Simulation summary

Calculations on Ge-doped polar orthorhombic Hf0.5Zr0.5O2 (Pca2₁) with Ge on 6.25% of cation sites (0 GPa, Hf15Zr15Ge2O64 quasirandom supercell, single configuration) with DFT (LDA) yield a mean strain-clamped static permittivity, electronic plus ionic of 23.7, a static dielectric tensor component ε11 at fixed strain, with 1 along the long axis a of 19.7, a strain-clamped static dielectric constant εbb of 26.0 and a static dielectric tensor component ε33 at fixed strain, with 3 along the polar axis c of 25.4.